Computed values

r2SCAN predicts that tetragonal Zr₂Ni₂In intermetallic (P4/mbm) has an interband ε2 (0.5 eV) of 38, an interband ε2 (0.75 eV) of 39, an interband ε2 (1 eV) of 31, an interband ε2 (1.25 eV) of 39, an interband ε2 (1.5 eV) of 23 and an interband ε2 (2 eV) of 23.

r2SCAN gives tetragonal BaCu₂Sn₂ intermetallic (P4/nmm) an energy of formation of -0.35 eV/atom.